{"formula": "Ge2Sb4Se3", "sg": "R-3m, rhombohedral", "case": "start: HSE06", "xc": "G0W0 from HSE06 with spin-orbit coupling", "energy margin of the topological classification (G0W0) [eV]": 0.48, "signed inversion gap at the G0W0 level (negative when bands are inverted) [eV]": -0.48, "persistent inversion energy in the single-shot GW approximation [eV]": 0.00}